Crystal; Space group; Case; Functional; Remark; Result
O interstitial defect in amorphous InGaZnO₄; -; at a site where it rests at charge 0 as a peroxide ion, with O bonded to In at 2.15 Å, Ga at 2.20 Å, In at 2.30 Å, and O bonded to Ga at 1.95 Å, Zn at 2.13 Å; r2SCAN meta-GGA; "a learned potential made the glass; not checked against measurements, and a related check on crystals missed; the RPA puts such levels lower in energy; one site in one model; includes a lasting rearrangement of the glass"; (-2/0) transition level below the conduction band 0.61 eV
Si(100)(2×1)-Cl, one Cl atop each dimer atom; -; "etch step (*Si)2SiCl2 + HCl(g) → (*Si)SiCl3 + *SiH (HCl breaking the Si-Si back bond; once the site has reacted with 1 HCl), simulation cell with a 1.18 nm² cross-section parallel to the surface"; r²SCAN+rVV10; includes the strain of a crowded layer; "zero-point correction to the activation barrier from the adsorbed state -0.04 eV; zero-point contribution to the energy of the transition state above the separated reactants -0.02 eV; zero-point vibrational energy correction to the adsorption energy before reaction 0.02 eV; zero-point contribution to the reaction energy, referenced to the separated reactants and taken to the product 0.08 eV"
splitting of a free Hf(O)H molecule into neutral HfH and O fragments; -; -; ωB97M-V//ωB97X-D3(BJ); not checked against measurements; bond cleavage energy at 0 K 7.61 eV
aqueous Ge–N bond cleavage by H₂O₂ (O–O bond intact) in the Ge(OH)₃-NHGe(OH)₃ cluster model of an oxidized germanium nitride surface; -; associative pathway, 3 additional explicit waters, etchant concentration 1 mol/L; r²SCAN-D4/SMD//B3LYP-D4; this method missed its lab check; "Gibbs free energy of association of the separated reactants into the reactant complex at 25 °C 1.9 kJ mol⁻¹; free-energy difference at 25 °C (first intermediate, an adduct, minus separated reactants) 33.3 kJ mol⁻¹; TS2 free energy referenced to the free reactants (H-transfer step, T = 25 °C) 31.6 kJ mol⁻¹; relative Gibbs energy of the adduct INT2 (25 °C, separated reactants as zero) -8.3 kJ mol⁻¹; free energy of the third transition state (Ge-N bond breaking) with respect to the isolated reactants at 25 °C 17.5 kJ mol⁻¹; Gibbs free energy change from the separated reactants to the product complex at 25 °C -8.6 kJ mol⁻¹"
SiO2 on the polar faces of 4H-SiC; -; "Si atom (bonded to 4 O at 1.61 to 1.63 Å; 4.7 Å into the amorphous SiO2 from the interface at the C face (000-1) of 4H-SiC) in a stack"; HSE06 ΔSCF; "atoms' shifts narrowly missed their lab check; one small model of the interface; the frozen core made Si's shifts 12% too large in test molecules; includes this model's interface dipole"; silicon 2p binding energy minus its average over the interior of the 4H-SiC 2.79 eV
zinc-blende InP; F-43m, cubic; Ir_In defect; r²SCAN+rVV10 with HSE06 band edges; -; "ZPL position for hole capture by a center of charge 0 0.78 eV; Franck–Condon shift for hole capture at charge 0 0.20 eV; average phonon energy for hole capture in charge state 0 24 meV; lower limit of the Huang-Rhys parameter for hole capture at q = 0 8.1; classical hole capture barrier from the configuration coordinate diagram (initial charge 0) 0.43 eV; FWHM at room temperature of the luminescence from hole capture by a centre of charge 0 0.25 eV"
gas-phase reaction Ti(NEtMe)4 + H2 → TiH(NEtMe)3 + HNEtMe; -; -; r²SCAN-D4//PBE0-D3(BJ); not checked against measurements; single-step enthalpy of the transition state relative to separated reactants at 298 K 107.9 kJ mol⁻¹
layered Ruddlesden-Popper perovskite Sr₂TiO₄; -; (001) film, -0.5% epitaxial strain, I4/mmm structure; DD-PBE0 on r²SCAN+rVV10 geometries; not checked against measurements; calculated band gap 3.9 eV
W; Im-3m; Fe on W's site; DFT (PBEsol); this method missed its lab check; principal value of the isotropic elastic dipole tensor, P (positive = expansive) -7.2 eV
gaseous AlMe2Cl; -; name: chlorodimethylaluminium (DMAC); r²SCAN-D4//ωB97X-D3(BJ); not checked against measurements; "EA (adiabatic) 0.45 eV; vertical electron detachment energy of the anion 1.35 eV"
the gas-phase dissociative ionization e⁻ + IrCl2(OH) → IrCl2⁺ + OH + 2 e⁻; -; -; CCSD(T)//ωB97X-D3(BJ); "not checked against measurements; a ground state's spin is unsure"; thermodynamic threshold energy at 0 K 12.58 eV
Si_Al substitutional defect at the coincidence interface between RhAl(110) and O-terminated SiO₂(0001) (α-quartz); -; solute coverage 1 atom per 1.25 nm², 10:6 coincidence cell, 0° rotation, SiO₂ strained 0.9% and -1.1%; r2SCAN meta-GGA; "this method missed its lab check; an idealized interface, with no sites tried inside the SiO2; the partner has distorted; the conductor would break within itself first; the fracture surfaces are metastable; the bare oxygen-rich face may have a lower form"; "Rice-Wang change in work of separation per solute atom, solute on the RhAl fracture surface (negative if embrittling) -1.32 eV; ΔW_sep (solute on the RhAl fracture surface) -0.17 J/m2"